Simulation summary

| formula | system | functional | remark | standard deviation σ of the entire In, Ga and H hyperfine pattern in ESR [mT] | rms width of the whole ESR spectrum from In, Ga and H hyperfine coupling with the dominant nucleus omitted [mT] | spin-density participation ratio normalised to a cell of about 170 atoms |
|---|---|---|---|---|---|---|
| amorphous InGaZnO4 of low density (5.53 g/cm³) | O vacancy holding one H (charge 0; as H on metal; the missing O was bonded to 3 In and 1 Zn; nearest metals In at 1.8 Å, Zn at 2.2 Å, In at 2.5 Å, In at 2.7 Å and In at 2.8 Å) | LAK on r2SCAN geometries | not checked against measurements; a learned potential made the glass; it may ionize in a larger cell; this form is never the stable one in HSE06 | 256.5 | 15.2 | 0.045 |